Simulation summary

InGa5P6 [Pmm2] by DFT-PBEsol (remark: doubtful) → electron effective mass 0.19 electron masses
Ce1 F1 N1 [R-3m, rhombohedral], shear strain of +3.6% between the [1-100] and [0001] directions by DFT-PBEsol (remark: doubtful) → electron effective mass 6.37 electron masses
O8 Pb5 Si1 [P-1, triclinic] by rev-vdW-DF2 (remark: doubtful) → electron effective mass 1.54 electron masses
Ag2ZnSiS4 [Pc], at 1.5 GPa by GLLB-SC → electron effective mass 0.23 electron masses